First-principles data

monoclinic GeSi5N8 in Cc, no. 9, He at an interstitial site | DFT (r2SCAN) | binding energy of a single interstitial He atom -0.36 eV | excess volume of the cell with one added He atom over the pristine cell 1.0 Å3 | change in total cell magnetisation on addition of one helium atom 0.00 μB
(1 1 -1) monoclinic Cs2Hg2I4Br2·H2O surface in Pc, no. 7 | r²SCAN+rVV10 | surface energy per unit area 0.2 J/m^2
LiSbO3 in R-3 | rev-vdW-DF2 | E_f -1.8 eV per atom
tetragonal CaPt8Cu18Ag4Zn in P4/mmm, no. 123 | DFT (r2SCAN) | bulk modulus 162 GPa